Calculated properties

transition-state theory on HSE06-D3(BJ)//r2SCAN+rVV10 predicts that (1,3-cyclohexadiene)(p-cymene)ruthenium adsorbed on methylated a-SiO2 (SiOCH model) with 2.8 Si-CH3 and 1.4 OH per nm² (1.45 nm² cell, gas at 10 Pa) (remark: not checked against measurements; one patch of a glass that a learned potential made; the slab may have a lower form) has a log10 of the equilibrium fractional coverage by the intact molecule, ignoring reactions (250 °C) of -6.3.